Calculations on indium monoarsenide (InAs) (F-43m) (in shear on (111) along [-1-12], other stresses relaxed) with r²SCAN yield a d_min(In–As) at peak stress (neighbor pairs of the unstrained lattice) of 2.6 angstrom and a d_max(In–As) at peak stress over pairs that are neighbors at zero strain of 2.79 angstrom.